Simulation summary

Compound; Symmetry; System; Method; Surface energy γ [J/m²]
Co2CuAl(001) surface; C2/c, monoclinic; 4.1 Å thick; DFT-PBEsol; 1.83